Simulation summary

With WC, we obtain for the (110) surface of Y2ScZn (P4mm) (9.7 Å film) a mean density of states in a window of roughly ±0.2 eV centred on E_F of 1.550 states/eV per atom.
Calculations on Zn2HgS3 (010) (Fdd2, #43) (5.9 Å thick film) with Stillinger-Weber (force field) yield a γ_surf of 0.92 J/m².
With DFT-r2SCAN, we obtain for NbTaTi2C4 (P4mm, #99) a mean density of states in a window of roughly ±0.2 eV centred on E_F of 0.247 states/eV per atom.
Calculations on Sn substituting for Ga in Y3GaS6 (Cmc21) (1 in 4) with DFT-HSE06 (remark: doubtful: it includes the strain energy of another functional's geometry) yield a substitution energy of 2.06 eV.
Calculations on a neutral H interstitial in HfSnO4 (Cmmm) (48-atom cell, from the pure elements) with MACE-MPA-0+D3(BJ) (machine-learned potential) yield a formation energy E_f of -0.44 eV.
Calculations on AlInV4C2 (P-6m2, #187) with DFT-PBEsol yield a second-order elastic constant C33 of 313.5 GPa, a second-order elastic constant C44 of 135.4 GPa, a Hill-averaged Poisson ratio of 0.209, a polycrystalline P-wave velocity of 7.472 km s⁻¹, a polycrystalline shear wave velocity of 4.530 km s⁻¹ and a Θ_D (elastic) of 645.0 K.
With r2SCAN+rVV10, we obtain for a gallium substitutional on zinc in Zn3BeSe4 (P-43m, #215) (1 out of 12) a total spin moment m_s of the cell of 0.926 Bohr magnetons and a largest atomic spin magnetic moment of 0.246 Bohr magnetons.
With DFT-PBEsol, we obtain for a sodium substitutional on strontium in RhScSr3O6 (R-3c, #167) (1 out of 12) (remark: doubtful: the moment doesn't fit the electron count, so bands are partly filled on this k-mesh) a total spin moment m_s of the cell of 0.867 Bohr magnetons and a largest atomic spin magnetic moment of 0.125 Bohr magnetons.
Calculations on Ag2FeGeSe4 (Pmn21) with DFT-r2SCAN yield a theoretical largest eigenvalue gap in the neighborhood of the Fermi level of 0.262 eV and a theoretical E_gap (HOMO-LUMO) of 0.262 eV.
With TM, we obtain for Ag3RbTe2 (110) (C2/m, #12) (13.0 Å thick film) (remark: doubtful: it includes the strain energy of another functional's geometry) a γ_surf of 0.39 J/m².
With vdW-DF-cx, we obtain for a sheet of CaMgP2Se6 (R3) (1 layer) an E_vac − E_CBM of 3.79 eV.
Calculations on Sn2Pt2NbSc (100) (Pmn2_1, #31) (6.6 Å thick film) with rev-vdW-DF2 (remark: doubtful: it includes the strain energy of another functional's geometry) yield a γ_surf of 1.80 J/m².